Formula; Space group; System; Theory; Remark; Result
diamond-cubic germanium; #227; point defect Cr_{Ge}, at the measured lattice, charge -1, spin 3/2, about C3v symmetry, nucleus: Ge with 4 Ge at 2.45 to 2.46 Å, 6.17 Å from the atom with the most spin, mean of 6 alike; PBEsol on HSE06 geometries; "may be spin-contaminated; sensitive to the k-mesh"; net spin on the atom (in its Voronoi cell) -0.010 electrons
monoclinic hafnium(IV) oxide; -; F_{O}–Sc_{Hf} pair, charge -1, spin 1/2, on the O site with 3 Hf at a mean 2.08 Å, about C1 symmetry, nucleus: Hf with 7 O at 2.07 to 2.24 Å, 3.22 Å from the atom with the most spin; HSE06; -; "net spin on the atom (in its Voronoi cell) 0.159 electrons; net s spin on the atom (in its PAW sphere) 0.001 electrons; net p spin on the atom (in its PAW sphere) 0.002 electrons; net d spin on the atom (in its PAW sphere) 0.132 electrons"
bixbyite In2O3; Ia-3; Os on In's site, charge +1, spin 1, on the In site with 6 O at a mean 2.18 Å, about Ci symmetry, nucleus: Os with 6 O at 1.99 to 2.05 Å, part of the defect and with the most spin; PBEsol on HSE06 geometries; -; net spin on the atom (in its Voronoi cell) 1.499 electrons
c-elemental silicon; -; B_{Si}–Se_{Si} pair, charge 0, spin 1/2, about Cs symmetry, nucleus: Si with 3 Si at 2.34 to 2.35 Å and 1 Se at 2.51 Å, 4.02 Å from the atom with the most spin; r2SCAN on HSE06 geometries; probably depends on the cell's size; net spin on the atom (in its Voronoi cell) 0.098 electrons
zinc-blende indium monophosphide; -; N_{P}–H_{i} pair, charge 0, spin 1/2, about C3v symmetry, nucleus: In with 4 P at 2.55 to 2.56 Å, 4.07 Å from the atom with the most spin, mean of 3 alike; DD-PBE0 on HSE06 geometries; -; net spin on the atom (in its Voronoi cell) 0.019 electrons
diamond (carbon); -; Be_{C}–O_{C} pair, charge -1, spin 1/2, about Cs symmetry, nucleus: C with 4 C at 1.49 to 1.55 Å, 1.49 Å from the atom with the most spin; r2SCAN on HSE06 geometries; -; net spin on the atom (in its Voronoi cell) -0.009 electrons
3C-carborundum; -; point defect Ru_{Si}, 3C polytype, charge +1, spin 1/2, about D2d symmetry, nucleus: Si with 4 C at 1.88 to 1.89 Å, 5.35 Å from the atom with the most spin, mean of 4 alike; DD-PBE0 on HSE06 geometries; -; net spin on the atom (in its Voronoi cell) 0.001 electrons
3C-gallium monophosphide; -; V_{P}–H_{i} pair, charge +1, spin 1/2, about Cs symmetry, nucleus: Ga with 3 P at 2.34 to 2.37 Å, with the most spin; r2SCAN on HSE06 geometries; this charge is never the stable one; net spin on the atom (in its Voronoi cell) 0.324 electrons
monoclinic gallium sesquioxide; -; Al_{Ga}–Be_{Ga} pair, charge +1, spin 1, on the Ga site with 4 O at a mean 1.84 Å and the Ga site with 6 O at a mean 2.00 Å, about C1 symmetry, nucleus: Ga with 4 O at 1.81 to 1.93 Å, 3.37 Å from the atom with the most spin; HSE06; -; "net spin on the atom (in its Voronoi cell) -0.007 electrons; net s spin on the atom (in its PAW sphere) -0.004 electrons; net p spin on the atom (in its PAW sphere) -0.009 electrons; net d spin on the atom (in its PAW sphere) 0.003 electrons"
tetragonal strontium titanium trioxide; #140; point defect Ir_{Ti}, charge 0, spin 1/2, about C1 symmetry, nucleus: Sr with 12 O at 2.65 to 2.87 Å, 3.38 Å from the atom with the most spin; r2SCAN on HSE06 geometries; some of the distortion may be the host's own; net spin on the atom (in its Voronoi cell) 0.001 electrons
hexagonal lanthanum sesquioxide; #164; Hf_{La}–H_{i} pair, charge -1, spin 1/2, about Cs symmetry, nucleus: Hf with 5 O at 2.05 to 2.12 Å and 1 H at 2.10 Å, part of the defect, 4.13 Å from the atom with the most spin; PBEsol on HSE06 geometries; "a lower, rearranged state exists; the cell is far too small for this state"; net spin on the atom (in its Voronoi cell) 0.004 electrons
zirconium(IV) silicate; #141; Y_{Zr}–H_{i} pair, charge -1, spin 1/2, about C1 symmetry, nucleus: O with 1 Si at 1.61 Å and 2 Zr at 2.18 to 2.20 Å, 2.2 Å from the atom with the most spin; r2SCAN on HSE06 geometries; this charge is never the stable one; net spin on the atom (in its Voronoi cell) 0.040 electrons
α-quartz silicon(IV) oxide; #154; Sn_{Si}–Sn_{Si} pair, charge -1, spin 1/2, about C1 symmetry, nucleus: Sn with 4 O at 1.94 to 2.03 Å, part of the defect, 2.03 Å from the atom with the most spin; HSE06; a lower, rearranged state exists; "net spin on the atom (in its Voronoi cell) 0.237 electrons; net s spin on the atom (in its PAW sphere) 0.101 electrons; net p spin on the atom (in its PAW sphere) 0.041 electrons; net d spin on the atom (in its PAW sphere) 0.026 electrons; net f spin on the atom (in its PAW sphere) 0.015 electrons"
rutile tin(IV) oxide; -; point defect Co_{Sn}, charge 0, spin 1/2, about D2h symmetry, nucleus: Sn with 6 O at 2.06 to 2.09 Å, 3.68 Å from the atom with the most spin, mean of 4 alike; DD-PBE0 on HSE06 geometries; -; net spin on the atom (in its Voronoi cell) 0.001 electrons
cubic yttrium sesquioxide; -; Al_{Y}–O_{i} pair, charge +1, spin 1/2, on the Y site with 6 O at a mean 2.28 Å, about C1 symmetry, nucleus: Y with 7 O at 2.23 to 2.51 Å, 2.25 Å from the atom with the most spin; DD-PBE0 on HSE06 geometries; this charge is never the stable one; net spin on the atom (in its Voronoi cell) -0.012 electrons
hafnium zirconate; #7; W_{Hf}–V_{O} pair, polar orthorhombic phase, Hf and Zr in alternate (001) planes, charge 0, spin 1, on the O site with 2 Hf and 2 Zr at a mean 2.19 Å, about C1 symmetry, nucleus: Hf with 7 O at 2.05 to 2.25 Å, 3.49 Å from the atom with the most spin; DD-PBE0 on HSE06 geometries; -; net spin on the atom (in its Voronoi cell) 0.005 electrons